Calculations on an ordered monolayer of the carboxylic acid C19H38O2 (R-COOH → RCOO* + H*, R = octadecyl, H* on a surface anion) on bare α-Al2O3(0001) (5.11 molecules per nm², 1 per cell) with rev-vdW-DF2 yield a N_gauche in the tails of 0 per cell, an average number of bonds to the surface of 1 per molecule and an O(molecule)–Al(surface) bond length of 1.79 Å.
With LDA, we obtain for polar orthorhombic (Pca21) HfO2 with Ce on 6.25% of the cation sites ((111) film at -1% biaxial strain, one quasi-random Hf30Ce2O64 cell) (remark: not checked against measurements) a direction-averaged clamped-strain static permittivity of 21.9, an ε⊥ (static, normal to the film plane, fixed strain) of 22.5, a direction-averaged optical permittivity of 5.34, a static dielectric tensor component ε11 at fixed strain, with 1 along the long axis a of 19.5, a strain-clamped static dielectric constant εbb of 23.9 and a polar-axis (c) static dielectric constant, strain-clamped of 22.2.